Simulation summary

With r2SCAN+rVV10, we obtain for LiZnGe2N4 (I-4) a shear modulus of elasticity of 47 GPa and a Young's modulus of elasticity of 125 GPa.
Calculations on NaCoAs (P4/nmm) with DFT (r2SCAN) yield a minimum plasma energy ħω_p over all directions of 1.54 eV, a highest Drude plasma frequency along any direction of 3.21 eV, an ωp,a of 3.21 eV, a plasma frequency ωp along b of 3.21 eV, a c-axis plasma energy ħω_p of 1.54 eV and a root mean square Fermi velocity of 2.77 10⁵ m/s.